An atomically thin sheet of ordered In0.5Ga0.5Te was studied in MACE-MPA-0+D3(BJ) (machine-learned potential), where its mean in-plane Young's modulus of the sheet equals 45.02 N/m.
ScSr2VO6 (P4/mmm) (at 2 GPa) was studied in PBEsol, where its volume equals 12.1 Å³ per atom.